{"formula": "gaseous RuFCl2", "case": "name: dichlorofluororuthenium", "xc": "G0W0@ωB97X-D3(BJ)//ωB97X-D3(BJ)", "remark": "not checked against measurements", "binding energy of occupied level 19 (counted from the highest, with levels of like energy grouped) [eV]": 16.0, "binding energy of occupied level 20 (counted from the highest, with levels of like energy grouped) [eV]": 16.0, "binding energy of occupied level 21 (counted from the highest, with levels of like energy grouped) [eV]": 16.8, "binding energy of occupied level 22 (counted from the highest, with levels of like energy grouped) [eV]": 25.1, "binding energy of occupied level 23 (counted from the highest, with levels of like energy grouped) [eV]": 25.5, "binding energy of occupied level 24 (counted from the highest, with levels of like energy grouped) [eV]": 35.7}
{"formula": "gaseous Ni(CO)3(thf)", "case": "name: tricarbonyl(tetrahydrofuran)nickel", "xc": "G0W0@ωB97X-D3(BJ)//ωB97X-D3(BJ)", "remark": "not checked against measurements", "binding energy of occupied level 19 (counted from the highest, with levels of like energy grouped) [eV]": 20.6, "binding energy of occupied level 20 (counted from the highest, with levels of like energy grouped) [eV]": 24.3, "binding energy of occupied level 21 (counted from the highest, with levels of like energy grouped) [eV]": 25.4, "binding energy of occupied level 22 (counted from the highest, with levels of like energy grouped) [eV]": 32.6, "binding energy of occupied level 23 (counted from the highest, with levels of like energy grouped) [eV]": 34.4}
{"formula": "gaseous Zr(NH2)2(NMe2)", "case": "name: diamido(dimethylamido)zirconium", "xc": "G0W0@ωB97X-D3(BJ)//ωB97X-D3(BJ)", "remark": "not checked against measurements", "binding energy of occupied level 19 (counted from the highest, with levels of like energy grouped) [eV]": 34.8, "binding energy of occupied level 20 (counted from the highest, with levels of like energy grouped) [eV]": 35.8}
{"formula": "gaseous ZrCl3(OtBu)", "case": "name: (tert-butoxo)trichlorozirconium", "xc": "G0W0@ωB97X-D3(BJ)//ωB97X-D3(BJ)", "remark": "not checked against measurements", "binding energy of occupied level 19 (counted from the highest, with levels of like energy grouped) [eV]": 30.7, "binding energy of occupied level 20 (counted from the highest, with levels of like energy grouped) [eV]": 38.5}
{"formula": "gaseous Ta(CF3)Cl4", "case": "name: tetrachloro(trifluoromethyl)tantalum", "xc": "G0W0@ωB97X-D3(BJ)//ωB97X-D3(BJ)", "remark": "not checked against measurements", "binding energy of occupied level 19 (counted from the highest, with levels of like energy grouped) [eV]": 25.2, "binding energy of occupied level 20 (counted from the highest, with levels of like energy grouped) [eV]": 25.8, "binding energy of occupied level 21 (counted from the highest, with levels of like energy grouped) [eV]": 37.9, "binding energy of occupied level 22 (counted from the highest, with levels of like energy grouped) [eV]": 40.3}
{"formula": "gaseous W(OMe)3", "case": "name: trimethoxotungsten", "xc": "G0W0@ωB97X-D3(BJ)//ωB97X-D3(BJ)", "remark": "not checked against measurements", "binding energy of occupied level 19 (counted from the highest, with levels of like energy grouped) [eV]": 22.7, "binding energy of occupied level 20 (counted from the highest, with levels of like energy grouped) [eV]": 30.0, "binding energy of occupied level 21 (counted from the highest, with levels of like energy grouped) [eV]": 30.8}
{"formula": "gaseous IrCp(chd)", "case": "name: (1,3-cyclohexadiene)(cyclopentadienyl)iridium", "xc": "G0W0@ωB97X-D3(BJ)//ωB97X-D3(BJ)", "remark": "not checked against measurements", "binding energy of occupied level 19 (counted from the highest, with levels of like energy grouped) [eV]": 19.6, "binding energy of occupied level 20 (counted from the highest, with levels of like energy grouped) [eV]": 22.7, "binding energy of occupied level 21 (counted from the highest, with levels of like energy grouped) [eV]": 23.5, "binding energy of occupied level 22 (counted from the highest, with levels of like energy grouped) [eV]": 25.9, "binding energy of occupied level 23 (counted from the highest, with levels of like energy grouped) [eV]": 27.2}
{"formula": "gaseous CuF(hfac)", "case": "name: fluoro(hexafluoroacetylacetonato)copper", "xc": "G0W0@ωB97X-D3(BJ)//ωB97X-D3(BJ)", "remark": "not checked against measurements", "binding energy of occupied level 19 (counted from the highest, with levels of like energy grouped) [eV]": 16.0, "binding energy of occupied level 20 (counted from the highest, with levels of like energy grouped) [eV]": 16.2, "binding energy of occupied level 21 (counted from the highest, with levels of like energy grouped) [eV]": 16.4, "binding energy of occupied level 22 (counted from the highest, with levels of like energy grouped) [eV]": 16.4, "binding energy of occupied level 23 (counted from the highest, with levels of like energy grouped) [eV]": 16.5, "binding energy of occupied level 24 (counted from the highest, with levels of like energy grouped) [eV]": 16.8}
{"formula": "gaseous Rh(iPr-amd)", "case": "name: (N,N'-diisopropylacetamidinato)rhodium", "xc": "G0W0@ωB97X-D3(BJ)//ωB97X-D3(BJ)", "remark": "not checked against measurements; a ground state's spin is unsure; spin-contaminated", "binding energy of occupied level 19 (counted from the highest, with levels of like energy grouped) [eV]": 15.9, "binding energy of occupied level 20 (counted from the highest, with levels of like energy grouped) [eV]": 16.5, "binding energy of occupied level 21 (counted from the highest, with levels of like energy grouped) [eV]": 17.2, "binding energy of occupied level 22 (counted from the highest, with levels of like energy grouped) [eV]": 18.6, "binding energy of occupied level 23 (counted from the highest, with levels of like energy grouped) [eV]": 20.0, "binding energy of occupied level 24 (counted from the highest, with levels of like energy grouped) [eV]": 22.2}
{"formula": "gaseous Co(CO)2(NO)(NMe3)", "case": "name: dicarbonyl(nitrosyl)(trimethylamine)cobalt", "xc": "G0W0@ωB97X-D3(BJ)//ωB97X-D3(BJ)", "remark": "not checked against measurements; spin-contaminated", "binding energy of occupied level 19 (counted from the highest, with levels of like energy grouped) [eV]": 15.7, "binding energy of occupied level 20 (counted from the highest, with levels of like energy grouped) [eV]": 16.3, "binding energy of occupied level 21 (counted from the highest, with levels of like energy grouped) [eV]": 16.8, "binding energy of occupied level 22 (counted from the highest, with levels of like energy grouped) [eV]": 17.3, "binding energy of occupied level 23 (counted from the highest, with levels of like energy grouped) [eV]": 18.8, "binding energy of occupied level 24 (counted from the highest, with levels of like energy grouped) [eV]": 19.0}
{"formula": "gaseous MnEt(CO)4", "case": "name: tetracarbonyl(ethyl)manganese", "xc": "G0W0@ωB97X-D3(BJ)//ωB97X-D3(BJ)", "remark": "not checked against measurements", "binding energy of occupied level 19 (counted from the highest, with levels of like energy grouped) [eV]": 19.5, "binding energy of occupied level 20 (counted from the highest, with levels of like energy grouped) [eV]": 20.2, "binding energy of occupied level 21 (counted from the highest, with levels of like energy grouped) [eV]": 24.6, "binding energy of occupied level 22 (counted from the highest, with levels of like energy grouped) [eV]": 34.7}
{"formula": "gaseous RuF3Cl", "case": "name: chlorotrifluororuthenium", "xc": "G0W0@ωB97X-D3(BJ)//ωB97X-D3(BJ)", "remark": "not checked against measurements; a ground state's spin is unsure", "binding energy of occupied level 19 (counted from the highest, with levels of like energy grouped) [eV]": 17.5, "binding energy of occupied level 20 (counted from the highest, with levels of like energy grouped) [eV]": 17.7, "binding energy of occupied level 21 (counted from the highest, with levels of like energy grouped) [eV]": 18.1, "binding energy of occupied level 22 (counted from the highest, with levels of like energy grouped) [eV]": 18.4, "binding energy of occupied level 23 (counted from the highest, with levels of like energy grouped) [eV]": 25.9, "binding energy of occupied level 24 (counted from the highest, with levels of like energy grouped) [eV]": 35.9}
{"formula": "gaseous Mo(C2Me2)(CO)5", "case": "name: (2-butyne)pentacarbonylmolybdenum", "xc": "G0W0@ωB97X-D3(BJ)//ωB97X-D3(BJ)", "remark": "not checked against measurements", "binding energy of occupied level 19 (counted from the highest, with levels of like energy grouped) [eV]": 24.3, "binding energy of occupied level 20 (counted from the highest, with levels of like energy grouped) [eV]": 25.6, "binding energy of occupied level 21 (counted from the highest, with levels of like energy grouped) [eV]": 33.7, "binding energy of occupied level 22 (counted from the highest, with levels of like energy grouped) [eV]": 34.4}
{"formula": "gaseous Cu(Me-amd)2", "case": "name: bis(N,N'-dimethylacetamidinato)copper", "xc": "G0W0@ωB97X-D3(BJ)//ωB97X-D3(BJ)", "remark": "not checked against measurements", "binding energy of occupied level 19 (counted from the highest, with levels of like energy grouped) [eV]": 11.8, "binding energy of occupied level 20 (counted from the highest, with levels of like energy grouped) [eV]": 12.2, "binding energy of occupied level 21 (counted from the highest, with levels of like energy grouped) [eV]": 12.9, "binding energy of occupied level 22 (counted from the highest, with levels of like energy grouped) [eV]": 13.2, "binding energy of occupied level 23 (counted from the highest, with levels of like energy grouped) [eV]": 13.3, "binding energy of occupied level 24 (counted from the highest, with levels of like energy grouped) [eV]": 13.7}